Computed values

DFT (PBEsol) run on otherwise hydrogen-covered silicon (110) face, band of the bend of SiH bonded to three Si (the higher in wavenumber of 2 such; 2 modes per cell) at the reacting site after the step Ge2H6(g) → GeH3* + GeH3* (at two bonded surface atoms (bare Ge and bare Ge)), 1.3 nm² cell (remark: the product may have lower forms) finished: harmonic wavenumber (intensity-weighted mean) = 606 cm-1
r2SCAN+rVV10 run on β-Si₃N₄(0001) functionalized with NH₂ at 6.0/nm² and NH at 6.0/nm², band of the wag of NH2 bonded to Hf and Si (the lower in wavenumber of 2 such; one mode per cell) at the reacting site after the step N-H* + N-Hf(NH2)3* → (N)2Hf(NH2)2* + NH3 (earlier: HfCl4 binds at N-H and loses Cl as HCl, then NH3 replaces the grafted group's Cl with NH2, releasing HCl (three times)), 1.5 nm² cell (remark: such values missed their lab check in r2SCAN+rVV10; the product may have lower forms; less sure, as it couples to atoms that were held) finished: harmonic wavenumber = 735 cm-1
r2SCAN+rVV10 run on OH-terminated amorphous SiO₂ (4.1 OH nm⁻²), loss peak (mostly the O-H stretch of weakly hydrogen-bonded OH bonded to Si; the higher in wavenumber of 2 such) in the infrared difference spectrum (after less before, reacting groups only, field normal to the surface, 20 cm-1 line width) of the step O-H* + O-HfBr3* → (O)2HfBr2* + HBr (earlier: HfBr4 binds at O-H and loses Br as HBr), 1.5 nm² cell (remark: such values missed their lab check in r2SCAN+rVV10; one small patch, and a learned potential made the glass; the product may have lower forms) finished: harmonic wavenumber = 3732 cm-1
rev-vdW-DF2 run on hydroxylated (001) surface of monoclinic HfO₂ with 7.6 bridging OH groups per nm², band of the bend of OH bonded to two Hf (the 3rd highest in wavenumber of 5 such; one mode per cell) at the reacting site after the step O-H* + (O)2HfCl2* → (O)3HfCl* + HCl (earlier: HfCl4 binds at O-H and loses Cl as HCl, then the grafted group loses Cl as HCl to another O-H; one surface proton had also moved), 1.1 nm² cell (remark: such values missed their lab check in r2SCAN+rVV10; the product may have lower forms) finished: harmonic wavenumber = 943 cm-1
r2SCAN+rVV10 run on uncovered (111) face of iridium, band of the bend of CH bonded to two C and Pt (the 4th highest in wavenumber of 4 such; one mode per cell) at the reacting site after the step Pt(MeCp)Me3 → C9H15Pt* + H* (Pt(MeCp)Me3 dissociates at a C-H bond of the ring's methyl), 1.0 nm² cell (remark: such values missed their lab check in r2SCAN+rVV10; the product may have lower forms) finished: harmonic wavenumber = 817 cm-1, harmonic wavenumber with D in place of H = 619 cm-1
rev-vdW-DF2 run on uncovered (110) face of molybdenum, band of the rock of CH3 bonded to Al and Mo (mixed with the rock of CH3 bonded to Al; the lower in wavenumber of 2 such; one mode per cell) at the reacting site after the step AlMe3 → AlMe2* + Me*, 1.1 nm² cell (remark: such values missed their lab check in r2SCAN+rVV10; the product may have lower forms) finished: harmonic wavenumber = 557 cm-1
r2SCAN meta-GGA run on zinc-blende GaAs (F-43m), B on Ga's site next to O on As's site, charge +1, Cs symmetry, local vibrational mode: the 2nd highest of 4 (remark: the structure may be metastable in r2SCAN) finished: harmonic wavenumber = 520 cm-1, harmonic wavenumber (64-site cell, one k-point) = 526 cm-1, harmonic wavenumber (¹⁸O in place of ¹⁶O at the defect's O) = 518 cm-1, harmonic wavenumber (¹⁰B in place of ¹¹B at the defect's B) = 543 cm-1
DFT (PBEsol) run on (2×1)-reconstructed Ge(100) surface with each dimer capped by one OH and one H and all OH on the same side of the row, band of the Hf-N stretch of N bonded to two C and Hf (mixed with the rock of CH3 bonded to C; the highest in wavenumber of 3 such; one mode per cell) at the reacting site after the step O-H* + Hf(NEtMe)4 → O-Hf(NEtMe)3* + HNEtMe, 1.3 nm² cell (remark: the product may have lower forms) finished: harmonic wavenumber = 560 cm-1
DFT (PBEsol) run on hydroxylated anatase TiO₂(001) at a terminal-OH coverage of 4.7 per square nanometre, band of the torsion of OH bonded to Ti (mixed with the bend of OH bonded to Ti; the higher in wavenumber of 2 such; one mode per cell), 1.3 nm² cell (remark: such values missed their lab check in r2SCAN+rVV10; the real surface's full reconstruction is left out) finished: harmonic wavenumber = 1110 cm-1
DFT (PBEsol) run on Ru(0001) + 1/4 ML O (hcp hollows, 2×2), band of the Ru-O stretch of O bonded to four Ru (one mode per cell) at the reacting site after the step RuCp2 → Ru(C5H5)* + C5H5*, 1.0 nm² cell (remark: such values missed their lab check in r2SCAN+rVV10; the product may have lower forms) finished: harmonic wavenumber = 463 cm-1
PBEsol at r2SCAN's lattice run on HfZrO4 (Pc), C on O's site next to Y on Zr's site, polar orthorhombic phase, Hf and Zr in alternate (001) planes, charge +2, at a 4-fold site of O, C1 symmetry, local vibrational mode: the 2nd highest of 2, an asymmetric O-C-O stretch (remark: its lab check passed, but had no case like this) finished: harmonic wavenumber = 1011 cm-1